DFT results

ScTa3Mn8 (Cm)
functional: r2SCAN
electric field gradient Vzz at Sc: -0.51 ×10²¹ V/m²
EFG asymmetry parameter η at the Sc site: 0.68
magnitude of CQ(Sc): 2.72 MHz
frequency of the uppermost Sc NQR line: 0.554 MHz